First-principles data

Formula, System, Functional, Remark, Result
Si, "cobalt at a substitutional site (Co_{Si}), charge -1, spin 1, about Cs symmetry, nucleus: Si with 4 Si at 2.33 to 2.36 Å, 3.89 Å from the atom with the most spin, mean of 4 alike", r2SCAN on HSE06 geometries, -, net spin on the atom (in its Voronoi cell) 0.022 electrons
cyclo[C(CH2CH3)(SiH)CHCHCHCH]/CsCl-type RuSi(110) (Ru/Si termination), -, optB88-vdW//rev-vdW-DF2, the same calculation in rev-vdW-DF2 missed its lab check, "formation energy (against CH4(g), SiH4(g) and H2(g)) 5.55 eV"
a-SiO2 surface at a coverage of 4.1 OH/nm², "band of the antisymmetric deformation of SiH3 bonded to O (2 modes per cell) at the reacting site before the step O-H* + O-SiH3* → (O)2SiH2* + H2 (earlier: SiH3(NiPr2) binds at O-H and loses NiPr2 as HNiPr2), 1.5 nm² cell", rev-vdW-DF2, "not checked against measurements; one small patch, and a learned potential made the glass", "infrared intensity (per cell, field normal to the surface) 26 km/mol"
gaseous Co(CH3O)(CO)3, -, ωB97X-D3(BJ), -, dipole moment 1.92 D
adsorbate-free Co(0001), "P atom (in PH2; bonded to 2 H, and to 3 Co of the surface) of reacted PH3 (split into PH2 (on Co) and H (on Co)), coverage 1.19 per nm²", r2SCAN on r2SCAN+rVV10 geometries, other products may be lower, "Bader charge of P (ground state) 0.43 e; Bader charge of P (with the core hole, counting its charge) -0.30 e; adsorbate's gain of Bader electrons with the core hole (which overstates the charge transfer) 1.04"
the reaction SiBrCl2* → SiCl2* + Br* on Si-terminated TiSi(210) (axes b < c < a), -, optB88-vdW//rev-vdW-DF2, the same calculation in rev-vdW-DF2 missed its lab check, activation barrier from the adsorbed reactant 0.06 eV
4H-SiC, "iron at an interstitial site (Fe_{i}), net spin 2 μB at charge +2 and 3 μB at charge +1, in a metastable form at charge +2", DD-r2SCAN, "a lower electronic state was found; such barriers missed their lab check, and real ones can be far lower", classical capture barrier from the configuration-coordinate curves (hole capture at charge +1) 0.00 eV; Marcus capture barrier (hole capture at charge +1) 0.00 eV
a-In-Zn-O (cation ratio In:Zn = 1:1), "O atom (neighbours Zn at 2.00 Å (which has 4 O), Zn at 2.04 Å (4 O), In at 2.11 Å (5 O), In at 2.29 Å (5 O)), defect-free, quenched sample 4, 1 eV broadening, energy scale calibrated to ZnO's measured peak", LAK with a full core hole on r2SCAN geometries, such values missed their lab check; a learned potential made the glass, onset of the O K-edge absorption (where the cross-section reaches 0.25 Mb) 531.51 eV; centroid of the O K-edge absorption (over 528 to 548 eV) 538.34 eV; peak energy of the O K-edge absorption (1st of 3 peaks) 533.3 eV; peak energy of the O K-edge absorption (2nd of 3 peaks) 538.4 eV; peak energy of the O K-edge absorption (3rd of 3 peaks) 540.3 eV